crystal; theory; remark; distance from the Ti atom to its nearest neighbour, Sn (charge -1) [Å]; height of the Ti atom above the sheet's outer atomic plane (charge -1) [Å]; Bader charge of the Ti atom (charge -1) [e]; net spin moment (charge -2) [μB]; distance from the Ti atom to its nearest neighbour, Sn (charge -2) [Å]; height of the Ti atom above the sheet's outer atomic plane (charge -2) [Å]
an adatom of Ti on free-standing monolayer SnO; hybrid DFT (HSE06); "the same atoms are lower as another defect; such sites, shapes and spins missed their lab check"; 2.87; 1.85; 0.54; 4; 2.95; 2.01